{"formula": "orthorhombic intermetallic MnNi4", "sg": "Immm", "xc": "hybrid DFT (HSE06)", "remark": "doubtful: it relaxed to a cell whose proportions differ from the given one's by over 8%", "density of states N(E) averaged over approximately EF ± 0.2 eV [states/eV per atom]": 0.236, "spin polarization near the Fermi level [%]": -9.58, "maximum site-projected spin moment [Bohr magnetons]": 4.039, "experiment": "Ni0.8Mn0.2 (alloy): ordered moment = 0.98 μB (for Mn, 96 K, in 20 kOe field, neutron diffuse scattering)"}
{"formula": "trigonal intermetallic HfTi2Ir9", "sg": "P-3m1", "xc": "DFT (LDA)", "average volume per atom [Å³/atom]": 14}
{"formula": "rhombohedral BaTiO3", "sg": "R3m", "case": "+0.5% uniaxial strain along [11-20]", "xc": "evGW0@r2SCAN", "calculated smallest direct gap [eV]": 4.653, "experiment": "unstrained BaTiO3 (tetragonal, P4mm): smallest direct gap = 3.13 eV (single crystal, 298 K, from k^2 extrapolation, optical absorption edge)"}
{"formula": "orthorhombic intermetallic Cu3Ag", "sg": "Cmmm", "xc": "hybrid DFT (HSE06)", "calculated energy band gap [eV]": 0.0}
{"formula": "trigonal intermetallic Sc2HfIr2", "sg": "P-3m1", "case": "+0.75% uniaxial strain along [11-20]", "xc": "HSE12s", "calculated energy band gap [eV]": 0.0}
{"formula": "rhombohedral Y2In2AlN5 (yttrium indium aluminum nitride)", "sg": "R-3m", "xc": "DFT (r2SCAN)", "lowest zone-center optical phonon frequency (negative if imaginary) [cm^-1]": 77.65, "⟨ε∞⟩": 7.791, "zero-frequency electronic refractive index (directional average)": 2.791, "extraordinary minus ordinary refractive index": -0.053}
{"formula": "orthorhombic PH2F3", "sg": "Cmcm", "xc": "optPBE-vdW", "remark": "without LO-TO splitting", "highest phonon wavenumber at q = 0 (without LO–TO splitting) [cm^-1]": 2575}
{"formula": "monoclinic ordered CsZnAs0.5P0.5", "sg": "C2/m", "xc": "optB88-vdW", "remark": "doubtful: it includes the strain energy of another functional's geometry", "E_form [eV per atom]": -0.5}
{"formula": "monoclinic Y2In3SbTe6", "sg": "Cm", "xc": "DFT (r2SCAN)", "remark": "doubtful", "total (electronic + ionic) dielectric constant": 28}
{"formula": "monoclinic Bi3AsS3Te3", "sg": "Pm", "case": "on the lattice of Bi3SbS3Te3", "xc": "rVV10", "calculated smallest direct gap [eV]": 0.386}
{"formula": "cubic perovskite BaMoO3", "sg": "Pm-3m", "case": "-1% uniaxial strain along [111]", "xc": "DFT (PBEsol)", "density of states N(E) averaged over approximately EF ± 0.2 eV [states/eV per atom]": 0.363, "strain energy Es [meV per atom]": 0.996, "applied uniaxial stress (σ > 0 for tension) [GPa]": -2.327}
{"formula": "rhombohedral CdS (cadmium sulfide)", "sg": "R3m", "case": "+2.25% biaxial strain in the (0001) plane, other dimensions held", "xc": "hybrid DFT (HSE06)", "average nearest-neighbour interatomic distance [Å]": 2.583, "shortest S nearest-neighbour distance [Å]": 2.583, "longest S bond length in the first coordination shell [Å]": 2.591}
{"formula": "rhombohedral LaC3O6H3", "sg": "R3m", "case": "on the lattice of LuC3O6H3", "xc": "DFT (r2SCAN)", "lowest zone-center optical phonon frequency (negative if imaginary) [cm^-1]": -76.64, "⟨ε∞⟩": 3.113, "zero-frequency electronic refractive index (directional average)": 1.764, "extraordinary minus ordinary refractive index": -0.006}
{"formula": "trigonal Y3AsBi2", "sg": "P-3m1", "case": "on the lattice of Y3PBi2", "xc": "DFT (PBEsol)", "remark": "without LO-TO splitting", "highest phonon wavenumber at q = 0 (without LO–TO splitting) [cm^-1]": 191}
{"formula": "Sc3In2Al2N7", "sg": "R-3m", "case": "-2% biaxial strain in the (0001) plane", "xc": "DFT (PBEsol)", "calculated smallest direct gap [eV]": 0.967}
{"formula": "tetragonal intermetallic W5Mo4", "sg": "I4/mmm", "xc": "DFT (LDA)", "density of states N(E) averaged over approximately EF ± 0.2 eV [states/eV per atom]": 0.531}